We ran HSE06 hybrid DFT on Rb2Te (Fddd) and found that its theoretical lowest direct bandgap is 1.95 eV.